Simulation summary

When TeSe (space group P4/mmm) is calculated with PBEsol (remark: doubtful), the ΔE<sub>mix</sub> vs. Cmmm Te and Cmmm Se is -3.554 meV/atom.